First-principles data

Sr$_{3}$ZrFe$_{2}$O$_{9}$ (space group No. 164), V$_{\mathrm{Sr}}$[0] (site 1 of 2), supercell size: 45 atoms, reference: pure elements
functional: PBEsol
remark: doubtful
formation energy: 7.0 eV

Yb$_{5}$Ag$_{3}$ (space group No. 69), V$_{\mathrm{Yb}}$[0] (site 3 of 3), ytterbium-rich, 32 atoms/cell
functional: PET-OMat-S (machine-learned potential)
remark: doubtful: it relaxed to a cell whose proportions differ from the given one's by over 8%
formation energy: 1.6 eV

In3Ga2Al2P7 (space group R3m), neutral Ga vacancy (site 1 of 2), 42-atom cell, from the pure elements
functional: vdW-DF2
remark: doubtful: it includes the strain energy of another functional's geometry
formation energy: 2.0 eV

YAlN2 (space group P-4m2), neutral Y vacancy, 32-atom cell, from the pure elements
functional: HSE06
formation energy: 7.3 eV

LaPtSb (space group No. 186), V$_{\mathrm{Sb}}$[0], supercell size: 24 atoms, reference: pure elements
functional: HSE06
remark: doubtful: it includes the strain energy of another functional's geometry
formation energy: 3.6 eV

ScMnRh$_{6}$ (space group No. 47), O$_{\mathrm{i}}$[0], supercell size: 32 atoms, reference: pure elements
functional: PBEsol
formation energy: -1.2 eV

YTaN$_{2}$O (space group No. 26), V$_{\mathrm{N}}$[0] (site 1 of 2), supercell size: 40 atoms, reference: pure elements
functional: TM
remark: doubtful: it includes the strain energy of another functional's geometry
formation energy: 3.2 eV

MgY$_{2}$HfO$_{6}$ (space group No. 146), Y$_{\mathrm{Hf}}$[0], supercell size: 40 atoms, reference: pure elements
functional: r2SCAN
remark: doubtful
formation energy: 3.7 eV

LaPdGa$_{2}$Al$_{4}$ (space group No. 123), Ga$_{\mathrm{Al}}$[0], supercell size: 32 atoms, reference: pure elements
functional: PET-OMat-S (machine-learned potential)
formation energy: 0.2 eV

Ta4Nb4CN3 (space group P3m1), neutral N interstitial, 48-atom cell, from the pure elements
functional: BEEF-vdW
remark: doubtful: it includes the strain energy of another functional's geometry
formation energy: -1.1 eV

NaAg$_{3}$HfS$_{4}$ (space group No. 215), Ag$_{\mathrm{S}}$[0], supercell size: 36 atoms, reference: pure elements
functional: PBEsol
formation energy: 4.3 eV

ordered In$_{0.375}$Al$_{0.625}$N (space group No. 8), V$_{\mathrm{In}}$[0] (site 3 of 3), supercell size: 48 atoms, reference: pure elements
functional: r²SCAN+D3(BJ)
formation energy: 6.2 eV

Co$_{2}$PtNi$_{3}$ (space group No. 12), V$_{\mathrm{Pt}}$[0], supercell size: 36 atoms, reference: pure elements
functional: optPBE-vdW
remark: doubtful: it includes the strain energy of another functional's geometry
formation energy: 1.3 eV

Rh3Sn (space group P63/mmc), neutral Rh-on-Sn antisite, 24-atom cell, Sn-rich
functional: PET-MAD-S 1.6 (machine-learned potential)
formation energy: 1.9 eV

ScHCl (space group No. 166), V$_{\mathrm{H}}$[0], supercell size: 24 atoms, reference: pure elements
functional: optB88-vdW
remark: doubtful: it includes the strain energy of another functional's geometry
formation energy: 1.1 eV

Ca$_{2}$ZrPd$_{9}$ (space group No. 123), Zr$_{\mathrm{Ca}}$[0], supercell size: 24 atoms, reference: pure elements
functional: PBEsol
formation energy: -1.7 eV

Hf$_{4}$SnSe$_{9}$Te (space group No. 8), V$_{\mathrm{Hf}}$[0] (site 3 of 4), supercell size: 30 atoms, reference: pure elements
functional: vdW-DF-cx
remark: doubtful: it includes the strain energy of another functional's geometry
formation energy: 5.9 eV

ZrTi2O6 (space group C2), neutral Zr vacancy, 36-atom cell, from the pure elements
functional: MS-B86bl
remark: doubtful: it includes the strain energy of another functional's geometry
formation energy: 15.0 eV

HfPt$_{6}$Cu (space group No. 123), Cu$_{\mathrm{Pt}}$[0] (next to 4 Hf and 8 Pt), supercell size: 32 atoms, reference: pure elements
functional: r2SCAN
formation energy: 0.5 eV

ordered Ga$_{0.375}$Al$_{0.625}$As (space group No. 6), V$_{\mathrm{As}}$[0] (site 3 of 8), supercell size: 32 atoms, reference: pure elements
functional: LDA
remark: doubtful: it includes the strain energy of another functional's geometry
formation energy: 3.9 eV

Sc$_{4}$RhZnGa$_{2}$ (space group No. 166), Ga$_{\mathrm{Zn}}$[0], supercell size: 32 atoms, reference: pure elements
functional: PET-MAD-S 1.6 (machine-learned potential)
formation energy: -0.3 eV

Pb$_{7}$S$_{3}$Se$_{3}$Te (space group No. 1), V$_{\mathrm{Se}}$[0] (site 2 of 3), supercell size: 28 atoms, reference: pure elements
functional: r²SCAN+rVV10
remark: doubtful: it includes the strain energy of another functional's geometry
formation energy: 2.7 eV

TaNbW6 (space group P4/mmm), neutral Nb-on-Ta antisite, 32-atom cell, from the pure elements
functional: PET-OMat-S (machine-learned potential)
formation energy: 0.1 eV

Pd$_{3}$Sb$_{2}$S$_{2}$ (space group No. 199), Pd$_{\mathrm{Sb}}$[0], supercell size: 28 atoms, reference: pure elements
functional: MS1
remark: doubtful: it includes the strain energy of another functional's geometry
formation energy: 1.2 eV